Calculated properties

CsLi2P in Pmmn, no. 59; LDA; calculated E_gap 1.0 eV
Ga2BiSbO8 in Cmmm, no. 65; PBEsol; volume 11 Å^3/atom
reidite-type HfSiO4; HSEsol+SOC; calculated direct gap Eg,dir 6.780 eV
ZrNi5As in P4/mmm, no. 123; PET-OMat-S (machine-learned potential); frequency of the lowest Γ-point optical mode (negative values denote imaginary frequencies) 126.8 cm-1
ordered Mg0.25Zn0.75O in P3m1, no. 156, uniaxial [0001] strain of +2.25%; rigid-ion Morse (force field); volume 12 Å^3/atom
V4Co4SiGe3 in P-43m, at 16 GPa; HSE06; frequency of the lowest Γ-point optical mode (negative values denote imaginary frequencies) 165.4 cm-1
ordered InP0.2As0.2Sb0.6 in R3m, no. 160; r2SCAN; E_form -0.3 eV per atom
Sc2RuNi in P4/mmm, no. 123; r2SCAN; unit-cell parameter a 3.205 Å; c 6.235 Å; density 6.474 g/cc; avg. NN distance rNN 2.750 Å